Calculated properties

DFT-PBEsol gives PtCd5 (P-6m2) (remark: without LO-TO splitting) a highest Γ-point phonon frequency of 172 1/cm.

DFT-r2SCAN predicts that Cd2Hg2ZnS5 (I-4m2, #119) (-1.5% equibiaxial strain in (001)) (remark: without LO-TO splitting) has a highest Γ-point phonon frequency of 303 1/cm.

DFT-r2SCAN predicts that Mg2EuAs2 (P-3m1, #164) (-1% equibiaxial strain in (0001)) (remark: without LO-TO splitting) has a highest Γ-point phonon frequency of 283 1/cm.

MACE-MPA-0 (machine-learned potential) predicts that Sc2GeSe (P6_3/mmc, #194) (in the Sc2GeTe lattice) (remark: without LO-TO splitting) has a highest Γ-point phonon frequency of 222 1/cm.

DFT (LDA) predicts that CrB-type YGe (Cmcm) (+1.2% shear strain between [010] and [100]) (remark: without LO-TO splitting) has a highest Γ-point phonon frequency of 215 1/cm.

DFT-r2SCAN gives LuCuSe2 (R-3m, #166) (remark: without LO-TO splitting) a highest Γ-point phonon frequency of 318 1/cm.

DFT-HSE06 gives MgZn2Te3 (Imm2, #44) (remark: without LO-TO splitting) a highest Γ-point phonon frequency of 261 1/cm.

DFT-HSE06 predicts that Ti2NiB2 (Cmmm, #65) (remark: without LO-TO splitting) has a highest Γ-point phonon frequency of 864 1/cm.

DFT-PBEsol gives TaSc2Ru3 (P4/mmm, #123) (in the TaTi2Ru3 lattice) (remark: without LO-TO splitting) a highest Γ-point phonon frequency of 360 1/cm.

DFT-PBEsol gives Mg2PbSnS4 (P2/m) (remark: without LO-TO splitting) a highest Γ-point phonon frequency of 264 1/cm.

CHGNet 0.3.0 (machine-learned potential) gives Ca2Co3Au (R-3m, #166) (-2% equibiaxial strain in (10-10)) (remark: without LO-TO splitting) a highest Γ-point phonon frequency of 206 1/cm.

DFT-PBEsol predicts that NaLi2As (R3m, #160) (remark: without LO-TO splitting) has a highest Γ-point phonon frequency of 441 1/cm.

DFT-r2SCAN predicts that BaZrF6 (barium hexafluorozirconate) (Fm-3m, #225) (remark: without LO-TO splitting) has a highest Γ-point phonon frequency of 609 1/cm.

DFT-PBEsol gives half-Heusler ZrIrSb (remark: without LO-TO splitting) a highest Γ-point phonon frequency of 203 1/cm.

PET-OMat-S (machine-learned potential) predicts that Li3CeBi2 (P-3m1) (+1.5% biaxial strain in the (10-10) plane) (remark: without LO-TO splitting) has a highest Γ-point phonon frequency of 342 1/cm.

DFT-PBEsol predicts that VGe2 (I4/mmm) (remark: without LO-TO splitting) has a highest Γ-point phonon frequency of 245 1/cm.